## half-Heusler ScNiSb, substitutional Au on the Ni site, substitution level 1/8
PBE results
remark: doubtful
cell spin magnetic moment: 0.235 μ_B
max. atomic spin moment m<sub>s</sub>: 0.015 μ_B

## NaSnN (space group P63mc), Sb substituting for Sn, 25% Sb
PBE results
remark: doubtful
cell spin magnetic moment: 0.149 μ_B
max. atomic spin moment m<sub>s</sub>: 0.052 μ_B

## M'-type yttrium orthotantalate, substitutional Hf on the Ta site, substitution level 1/4
PBE0 results
cell spin magnetic moment: 1 μ_B
max. atomic spin moment m<sub>s</sub>: 0.297 μ_B

## ordered In<sub>0.5</sub>Ga<sub>0.5</sub>S (space group P6<sub>3</sub>mc), substitutional Zn on the In site, substitution level 1/8
LDA results
remark: doubtful
cell spin magnetic moment: 0.005 μ_B
max. atomic spin moment m<sub>s</sub>: 0.001 μ_B

## BaAlBO<sub>3</sub>F<sub>2</sub> (space group P-62c), neutral missing Ba atom, calculated in a cell of 48 atoms
r2SCAN results
cell spin magnetic moment: 2 μ_B
max. atomic spin moment m<sub>s</sub>: 0.157 μ_B

## titania (TiO<sub>2</sub>) (space group P3<sub>1</sub>21), neutral H in an interstitial position, calculated in a cell of 27 atoms
PBE results
cell spin magnetic moment: 0.926 μ_B
max. atomic spin moment m<sub>s</sub>: 0.155 μ_B

## triclinic potassium iodate, substitutional Si on the I site (site 4 of 4), doped with 25% silicon
revTPSS results
cell spin magnetic moment: 0.989 μ_B
max. atomic spin moment m<sub>s</sub>: 0.141 μ_B

## wurtzite AlAs (space group P63mc), neutral As vacancy, 48-atom cell
PBE+D3 results
cell spin magnetic moment: 0.994 μ_B
max. atomic spin moment m<sub>s</sub>: 0.528 μ_B